{"compound": "clean InP(111)A-(2×2) surface", "system": "neutral As atom on P's site, cell cross-section 1.80 nm² parallel to the surface", "method": "RPBE//r2SCAN+rVV10", "remark": "r2SCAN+rVV10 missed its lab check", "energy of segregation from the sixth to the second atomic layer at a fourfold site, negative when favourable [eV]": -0.08, "E_seg (layer 6 → layer 2, threefold site), negative if favorable [eV]": -0.26, "E_seg, 6th → 4th layer (negative if favorable) [eV]": -0.04}